formula & system & theory & remark & quadrupole coupling C_Q of ¹¹⁵In [MHz] & field-gradient asymmetry η \\
\hline
amorphous In-Ga oxide (In:Ga = 3:1) & In atom (bonded to 6 O; 3.73 Å from the defect) at an O vacancy holding one H (charge -1; as H on metal; the missing O was bonded to 2 In and 2 Ga; nearest metals Ga at 2.0 Å, In at 2.2 Å, In at 2.4 Å, Ga at 2.5 Å and Ga at 3.3 Å) & r2SCAN & such values missed their lab check, which had only other elements; a learned potential made the glass; it may ionize in a larger cell; metals trap two of the electrons, and in HSE06 such forms are almost never as stable as charge +1; includes a lasting rearrangement of the glass & -99 & 0.18 \\